First-principles data

Within rev-vdW-DF2, (CH3)2NNH2* → N(CH3)2* + NH2* on Rh(111) is found to have a length of the breaking N-N bond at the TS of 2.12 angstrom, a TS imaginary mode frequency with a frozen slab (absolute value) of 131 cm-1, a net Bader charge on the adsorbate in the activated complex of -0.09 e and an E_ZPE(TS) − E_ZPE(IS) of -0.13 eV. Within rev-vdW-DF2, N2H4* → 2 NH2* on CH2CHCH2-precovered Mo(110) (2.7 CH2CHCH2/nm²) (1.12 nm² cell) is found to have a length of the breaking N-N bond at the TS of 1.73 angstrom, a TS imaginary mode frequency with a frozen slab (absolute value) of 579 cm-1, a net Bader charge on the adsorbate in the activated complex of -0.21 e and an E_ZPE(TS) − E_ZPE(IS) of -0.09 eV. the reaction NHNH* → 2 NH* on Ru(10-11) was studied in rev-vdW-DF2, where its length of the breaking N-N bond at the TS equals 1.89 angstrom, its TS imaginary mode frequency with a frozen slab (absolute value) equals 560 cm-1, its net Bader charge on the adsorbate in the activated complex equals -0.89 e and its E_ZPE(TS) − E_ZPE(IS) equals -0.10 eV. Within rev-vdW-DF2, decomposition of adsorbed CH3N(CH3)NH to adsorbed N(CH3)2 and adsorbed NH on N/Ti-terminated TiN(100) is found to have a length of the breaking N-N bond at the TS of 1.99 angstrom, a TS imaginary mode frequency with a frozen slab (absolute value) of 528 cm-1, a net Bader charge on the adsorbate in the activated complex of -0.83 e and an E_ZPE(TS) − E_ZPE(IS) of -0.11 eV.